Pb₂Sn₂MgCdSe₆ (C2) was studied in r2SCAN meta-GGA, where its enthalpy of formation equals -0.68 eV/atom.
Within DFT (PBEsol), Mg₂MnWO₆ (magnesium manganese tungsten oxide) (P2₁/c) (spin-polarized, FM) is found to have an enthalpy of formation of -2.28 eV/atom.
HfFe4Pd (F-43m) was studied in PET-OMat-S (machine-learned potential), where its enthalpy of formation equals -0.22 eV/atom.
the Au-Sn-Bi compound AuSnBi (Cm) was studied in HSE06 hybrid DFT (remark: doubtful: it includes the strain energy of another functional's geometry), where its enthalpy of formation equals -0.02 eV/atom.